4H-SiC(000-1) (top C atoms each bonded to one H) after replacing 12.2 H/nm² with F, 0.98 nm² cell by r2SCAN+rVV10 (remark: a rebuilt layer, which a real surface needn't reach; from a provisional projection; on the hexagonally stacked one of this polytype's two terraces) -> mean F-Si ICOHP (added F bonded to 1 Si) -9.11 eV, mean F-Si bond order ICOBI (added F bonded to 1 Si) 0.70
Si(111) surface with every top-layer Si capped by one OH, after 2.6 OH per nm² are exchanged for F, 1.15 nm² cell by r2SCAN+rVV10 (remark: from a provisional projection) -> mean F-Si ICOHP (added F bonded to 1 Si) -7.89 eV, mean F-Si bond order ICOBI (added F bonded to 1 Si) 0.64